Calculated properties

- cubic Bi₅AgS₈(310) surface [F-43m, no. 216]: r2SCAN (remark: perhaps lowered by a distortion) E_surf 0.31 J/m2